V16NbTi7O32 (I-42m) by r2SCAN+U -> ρ_calc 4.67 g/cc, signed distance to the hull of all other phases (positive above) 19 meV atom⁻¹
GaInBr3 (P2_1/c) by a search for surface states (r2SCAN+rVV10) (remark: may differ on a face or cut of like energy) -> computed energy depth to which empty surface states extend into the bandgap 0.05 eV, computed energy by which filled surface states extend into the bandgap 0.00 eV, computed total extent of surface states into the band gap 0.05 eV
SnIn2ZnP4 (I-42m) by r2SCAN -> G-modulus 38 GPa, modulus of elasticity in tension 97 GPa
Mg3Zn12GeSe16 (I-4m2) by r2SCANh -> formation enthalpy -0.93 eV atom⁻¹
RhTa8 (100) (I4/mmm) by r2SCAN -> surface formation energy 2.88 J/m^2
PaCu2Ga2 (P4/nmm) by r2SCAN -> contribution of {001} to the surface area of the equilibrium crystal shape (ECS) 1 %
La16Pd15GeSb32 (I-42m), (112) surface by r2SCAN+rVV10 -> surface formation energy 0.94 J/m^2
N8O16PdAs7F48 (P-1) by r2SCAN+rVV10 (remark: the magnetic order is undecided) -> maximum local moment m_max 0.39 μB, Js 0.01 T, min(E_non-FM) − EFM 0.0 meV per magnetic atom
CuRbO (110) (I4/mmm) by r2SCAN -> surface formation energy 0.25 J/m^2
double perovskite WCdSr2O6 (P2_1/c) by the study of doping limits (r2SCAN, against HSE06's band edges) -> CBM energy minus n-type Fermi-level pinning energy 1.14 eV, p-type Fermi level limit above Ev 1.47 eV, min(n-type doping limit below CBM, p-type doping limit above VBM) 1.14 eV
SnZn12Ge5O24 (P1) by r2SCANh -> computed energy gap 3.48 eV
RbGeI3 (Pm-3m) by r2SCAN+rVV10 -> bulk modulus K 22 GPa
L12 AlZr3 (111) by r2SCAN (remark: on (111), with the saddle 0.70 eV below the gas) -> r2SCAN E_act for surface dissociation of H2O (gas-phase initial state) 0.00 eV
AlGaFe (P4/nmm) by r2SCAN -> G-modulus 96 GPa, modulus of elasticity in tension 229 GPa
Zr2MgN (R-3m), dilute Pb impurity by r2SCAN -> Pb solution enthalpy -0.98 eV, lead solution energy E_sol at saturation -0.31 eV, misfit volume of Pb -2.8 Å³
AlB2-type tantalum diboride (0001), slab: large by BEEF-vdW, on RPBE's structures -> energy of adsorption Ead of oxygen at the BEEF-vdW level -2.33 eV